| crystal | space group | system | theory | result |
|---|---|---|---|---|
| Ca2NiHfO6 | P21/c, #14 | - | r2SCAN meta-GGA | shear modulus 101 GPa; tensile modulus 257 GPa |
| Zr4SnB2N2 | P3m1 | (0001) surface | r2SCAN meta-GGA | surface energy per unit area 1.93 J/m^2 |